Q: What does PBEsol give for 1T-VSe2 [P-3m1] (at 0.5 GPa)?
A: The net magnetization is 0.23 μB/atom.

Q: What does BEEF-vdW give for MnIrO4 [P21] (on the lattice of MnCoO4)?
A: The net magnetization is 0.51 μB/atom.

Q: What does MVS give for CoNiGa2 [#123] (P4/mmm atomic arrangement with 11% mixed pairs) (remark: doubtful)?
A: The net magnetization is 0.06 μB/atom.

Q: What does BLYP give for YCuF6 [R-3m]?
A: The net magnetization is 0.01 μB/atom.